DFT results

compound  space group  functional  result
HfZr2Pd4Sb4  I-42m  r2SCAN  Hf-projected mean phonon frequency 121 cm-1; Zr-projected mean phonon frequency 173 cm-1; Pd-projected mean phonon frequency 145 cm-1; Sb-projected mean phonon frequency 135 cm-1
wurtzite AlAs  #186  r2SCAN  Al-projected mean phonon frequency 302 cm-1; As-projected mean phonon frequency 176 cm-1
indium tungsten oxide InWO4  #14  r2SCAN+U  In-projected mean phonon frequency 170 cm-1; W-projected mean phonon frequency 182 cm-1; O-projected mean phonon frequency 442 cm-1
RbInP2O7  P21/c  r2SCAN  Rb-projected mean phonon frequency 78 cm-1; In-projected mean phonon frequency 177 cm-1; P-projected mean phonon frequency 646 cm-1; O-projected mean phonon frequency 511 cm-1